| Formula | Symmetry | System | Method | Remark | Result |
|---|---|---|---|---|---|
| WMoO6 | - | atomically thin sheet, +1.6% in-plane biaxial strain | LDA | - | theoretical minimum direct energy gap 2.558 eV |
| SnZnTe2 | - | atomically thin sheet, +1.5% in-plane biaxial strain | HSE06@PBE | doubtful | IP 5.95 eV |
| Li2MgBi | P4/mmm | - | PBE+D3(BJ) | - | formation energy from the elements -0.38 eV per atom |
| MgCdCo4O8 | F-43m | +0.75% biaxial strain parallel to (110) | PBE | - | ρ_calc 5.740 g/cm3; mean nearest-neighbour distance 1.954 Å; shortest Mg nearest-neighbour distance 2.018 Å; largest Mg–ligand distance in the first coordination shell 2.030 Å; strain perpendicular to the (110) plane -0.718 % |
| SrPbTi2O6 | Amm2 | (001) biaxial strain, ε_∥ = -3%, ε_⊥ = 0 | PBE | - | direction-averaged hole mass m_h (harmonic mean) 0.625 m_e |
| MoSi | P2_13 | - | PBEsol | - | average DOS within approximately ±0.2 eV of the Fermi level 0.667 states/eV per atom |
| CdHgNi4O8 | F-43m | - | CHGNet 0.3.0 (machine-learned potential) | without LO-TO splitting | maximum zone-center phonon frequency (no LO-TO splitting) 630 cm⁻¹ |
| TaSi4C5 | Imm2 | - | PET-MAD-S 1.6 (machine-learned potential) | - | volume per atom 11.1 Å3/atom |
| Pb3Ge5S3Se5 | - | atomically thin sheet, in the unit cell of Sn3Ge5S3Se5 | HSEsol | doubtful | electron affinity 4.29 eV |
| NbW3S5Se3 | Pm | - | PBE+D3(BJ) | - | unit cell dimension a 5.600 Å; b-axis lattice constant 3.234 Å; c-axis length 12.30 Å; ρ_calc 7.766 g/cm3; mean nearest-neighbour distance 2.448 Å; lattice parameter β (conventional cell) 90.60 ° |
| θ-tantalum mononitride | - | - | PBE | doubtful: it includes the strain energy of another functional's geometry | energy relative to wurtzite -393.2 meV atom⁻¹ |
| PdAg2Cu3Sn2 | Pm | - | PBE | - | average DOS within approximately ±0.2 eV of the Fermi level 0.304 states/eV per atom |